First-principles data

r²SCAN+rVV10 predicts that Pd₃Nb₂Se₈ (Pbam) has a volume of 22 Å3/atom.